Calculated properties

gaseous WCl5(OtBu)⁻, doublet, anion of: (tert-butoxo)pentachlorotungsten
functional: ωB97X-D3(BJ)
stockholder (Hirshfeld) charge on W: 0.50 e
least positive chlorine partial atomic charge (Hirshfeld): -0.29 e
most positive Cl net atomic charge by Hirshfeld partitioning: -0.24 e
Hirshfeld charge on the tert-butoxide ligand: -0.10 e
Hirshfeld spin population on the W atom: 0.78
minimum Hirshfeld atomic spin population ρ_s(Cl): 0.00